formula, symmetry, system, theory, result
CdHf(BO3)2, #148, -, DFT-r2SCAN, bulk modulus B0 148 GPa
K2TiO3(110) slab, #63, -, r²SCAN+rVV10, ionisation energy 3.04 eV
AgC6F5, #2, -, r²SCAN+rVV10, formation energy -0.66 eV atom⁻¹
Nb3B2, P4/mbm, interstitial F, DFT-r2SCAN, F binding energy (one added atom) -0.53 eV; ΔV_rel(F_i) 9.1 Å3; difference in total cell magnetic moment (with minus without one interstitial F atom) 0.00 μB